Computed values

monoclinic cesium rubidium lithium chloride CsRbLi4Cl6 (space group C2/m) / PET-OMAD-S (machine-learned potential) / volume per atom 23.1 Å^3/atom